| Formula | Space group | lab value | Theory | Birefringence δ | Index of refraction |
|---|---|---|---|---|---|
| K2S2O8 | P-1 | refractive index = 1.461 (triclinic, 293 K) | HSE06, of the electrons alone, at long wavelengths | 0.090 | 1.450 |